[r2SCAN meta-GGA] CaCuF₆ in R3̄: lattice parameter along the a axis = 5.016 angstrom, cell length c = 14.20 angstrom
[HSE06 hybrid DFT] Sc₆ZnIn in P4/mmm, neutral indium vacancy defect, periodic cell with 32 atoms: density of states within about 0.4 eV of the Fermi energy = 1.075 states/eV per atom
[WC] PdAu7Ag4 in P-1, neutral Pd-on-Ag antisite (next to 3 Ag, 8 Au and 1 Pd), 24-atom cell: density of states within about 0.4 eV of the Fermi energy = 0.297 states/eV per atom
[r2SCAN meta-GGA] CaGaAlS4 in Cmcm, neutral Al vacancy, 56-atom cell, from the pure elements: E_f = 6.97 eV
[mBEEF] Mn₃FePt₂Ni₆ in Pmm2: density of states within about 0.4 eV of the Fermi energy = 0.558 states/eV per atom, spin polarization around the Fermi energy = -20.97 %, maximum site-projected spin moment = 3.778 Bohr magnetons
[HSE06 hybrid DFT] Pd₃Au₃Ag₃InSn₅ in R3 (remark: doubtful: the cell and its end members may not have kept one structure): PdAuAgSn₂–PdAuAgIn₂ mixing energy (P3m1 endmembers as reference) = -10.22 meV atom⁻¹
[MS0] Ru₅CoAl₆ in P4/mmm, neutral ruthenium vacancy defect (site 2 of 3), periodic cell with 24 atoms: density of states within about 0.4 eV of the Fermi energy = 0.675 states/eV per atom
[rev-vdW-DF2] Nb₃S₄ in P6₃/m: density of states within about 0.4 eV of the Fermi energy = 0.443 states/eV per atom
[r2SCAN+D3(BJ)] MgHgS₂ in I4̄2d, neutral sulfur self-interstitial, 40-atom supercell, referenced to the pure elements: E_f = 1.04 eV
[DFT (PBEsol)] CsZnInCl₆ in P312, neutral chlorine vacancy defect, periodic cell with 27 atoms: total spin moment per cell = 1 Bohr magnetons, maximum site-projected spin moment = 0.286 Bohr magnetons
[r2SCAN meta-GGA] VSb3Se8 in R-3m, sheet, 1 layer: vacuum work function = 5.60 eV
[r2SCAN meta-GGA] Ti₂CoNi₂Si₄ in P3m1, (112̄0) surface, 7.7 Å thick film: vacuum work function = 4.41 eV
[r2SCAN meta-GGA] LiAuHg4In2S8 in Pm: CBM effective mass = 0.22 mₑ
[WC] TaNbWRu in F-43m, (110) surface, 9.0 Å film: density of states within about 0.2 eV of the Fermi energy = 0.761 states/eV per atom
[DFT (PBEsol)] TaAl in P6₃/mmc, neutral tantalum antisite on the aluminum site, supercell of 36 atoms, under tantalum-rich conditions: E_f = 0.45 eV
[HSE06 hybrid DFT] ZrIr2Cu in P4/mmm: density of states within about 0.4 eV of the Fermi energy = 0.577 states/eV per atom, shear modulus (VRH average) = 107.5 GPa, isotropic Young's modulus in the Voigt–Reuss–Hill (VRH) scheme = 279.7 GPa, elastic stiffness c11 = 344.5 GPa, elastic stiffness c12 = 162.7 GPa, elastic stiffness c13 = 190.5 GPa
[r2SCAN+SOC] Ta₂VC₂ in R3̄m: density of states within about 0.2 eV of the Fermi energy = 0.369 states/eV per atom
[HSE06 hybrid DFT] CaScCu₂Ge₂ in P3̄m1, (112̄0) surface, 8.4 Å thick film: computed band gap = 0.00 eV
[DFT (PBEsol)] TiNbMoGa in P4mm, substitutional lead on the gallium site, 1 in every 8 substituted: density of states within about 0.4 eV of the Fermi energy = 0.534 states/eV per atom
[HSE06 hybrid DFT] RhZn₇ in Fm3̄m, neutral carbon in an interstitial position, supercell of 32 atoms, under zinc-rich conditions (remark: doubtful: it includes the strain energy of another functional's geometry): E_f = 3.27 eV
[HSE06 hybrid DFT] Ba3ScTi2O9 in P-3m1, neutral N interstitial, 30-atom cell, from the pure elements (remark: doubtful: it includes the strain energy of another functional's geometry): E_f = 0.48 eV
[HSE06 hybrid DFT] Ca₂WO₅ in C2, (001) surface, 5.4 Å thick film: avg. NN distance r_NN = 1.945 angstrom, film thickness measured between the outermost atomic centers = 3.256 angstrom, minimum nearest-neighbour distance = 1.781 angstrom
[DFT (PBEsol)] BaZnSn in P63/mmc, (11-20) surface, 9.3 Å film: specific surface energy = 0.75 J/m²
[r2SCAN+D3(BJ)] In₄GaPAs₄ in Cm, neutral oxygen in an interstitial position, periodic cell with 30 atoms: computed largest energy gap near the Fermi level = 0.517 eV, computed electronic gap between occupied and empty levels = 0.517 eV